Crystal & Case & Functional & Remark & Vertical ionization energy [eV] & Adiabatic ionization energy [eV] & Adiabatic electron affinity [eV] & Anion vertical detachment energy [eV] \\
\hline
gaseous YCl3(OMe2) & name: trichloro(dimethyl ether)yttrium & r2SCAN-D4//ωB97X-D3(BJ) & not checked against measurements & 10.00 & 9.59 & 0.56 & 1.30 \\